First-principles data

Within DFT (PBEsol), Ag₃Hg in Pm-3m, no. 221 is found to have a K_0 of 109 GPa.
Within DFT (PBE), SnC₇ in P-43m, no. 215 (keeping the GeC₇ lattice) is found to have a computed smallest direct gap of 1.348 eV.